{"compound": "Li2CdSiSe2STe", "space_group": "Cm", "system": "+2.4% equibiaxial strain in (001)", "method": "GGA-PBEsol", "εs": 9.6}
{"compound": "HgPbS", "space_group": "P3m1", "system": "constrained to the HgSnS lattice", "method": "PBEsol+D3(BJ)", "theoretical Eg [eV]": 0.00}